DFT results

compound & system & method & result \\
\hline
the first transition state in the aqueous oxidation of the Si-H bond of SiH2(SiH3)-H (a cluster model of silicon) by H2O2 with F⁻ & 3 further explicit waters, etchant at 1 mol/L, its parts already together, multistep oxidation; at this point: Si-F forms & B3LYP-D4/C-PCM & internuclear distance of the scissile Si–H bond to the leaving group 1.532 Å; imaginary frequency (absolute value) 78 1/cm; incipient Si–F bond length 2.261 Å; angle between the forming bond and the leaving-group bond 178 deg \\
transition state for the gas-phase ligand-exchange reaction GeH₄ + SiH₂I₂ → GeH₃I + SiH₃I & singlet PES & ωB97X-D3(BJ) & d(Si–H) of the forming bond 1.56 Å; Mayer bond order of the incipient Si···H bond 0.56 \\
first transition state in the aqueous oxidation of the Si-H bond of SiH(GeH3)(OH)-H (a cluster model of SiGe) by H2O2 & 3 further explicit waters, etchant at 1 mol/L, multistep oxidation; at this point: Si-O forms and 2 H transfers & B3LYP-D4/C-PCM & internuclear distance of the scissile Si–H bond to the leaving group 1.488 Å; imaginary frequency (absolute value) 518 1/cm; incipient Si–O bond length 1.908 Å; angle between the forming bond and the leaving-group bond 88 deg \\
gas-phase insertion reaction of SiHCl with SiH₃N(CH₃)₂ giving CH₃N(CH₃)SiH₂SiH₂Cl & - & ωB97X-D3(BJ) & internuclear separation of the reacting Si–H bond in the first reactant 1.49 Å; MBO of the reacting Si–H bond in reactant 1 0.95; Hirshfeld atomic charge on silicon in reactant 1 0.34 e \\
second transition state in the aqueous oxidation of the Si-H bond of Si(SiH3)2F-H (a cluster model of silicon) by H2O2 with NH3 & 3 further explicit waters, etchant at 1 mol/L, its parts already together, multistep oxidation; at this point: H-O forms, Si-H breaks and O-O breaks & B3LYP-D4/C-PCM & internuclear distance of the scissile Si–H bond to the leaving group 1.617 Å; imaginary frequency (absolute value) 644 1/cm \\
ligand-exchange channel leading from SiH(CH₃)₂(N(CH₃)₂) + SiH₄ to SiH₂(CH₃)(N(CH₃)₂) + SiH₃CH₃ in the gas phase & - & ωB97X-D3(BJ) & r_Si–H (new bond in product 1) 1.49 Å; Si–H Mayer bond order in the first product (new bond) 0.95; first product's Hirshfeld charge on silicon 0.36 e; Si-C distance (new bond, second product) 1.87 Å; Mayer bond index for the Si-C bond formed in the second product 1.10; Hirshfeld charge of the silicon atom in the second product 0.31 e \\
second transition state in the aqueous cleavage of the Si-H bond of SiH(OH)2-H by OH⁻ & 3 further explicit waters, etchant at 1 mol/L, associative path; at this point: Si-H breaks & B3LYP-D4/C-PCM & internuclear distance of the scissile Si–H bond to the leaving group 2.121 Å; imaginary frequency (absolute value) 269 1/cm \\
the second transition state in the aqueous cleavage of the Si-H bond of Si(OH)-H on an edge of a ten-atom cage cut from silicon and capped with H, as on a (100) face (a cluster model of silicon) by NH2O⁻ & 3 further explicit waters, etchant at 1 mol/L, associative path; at this point: Si-H breaks and 2 H transfers & B3LYP-D4/C-PCM & internuclear distance of the scissile Si–H bond to the leaving group 2.102 Å; imaginary frequency (absolute value) 1226 1/cm \\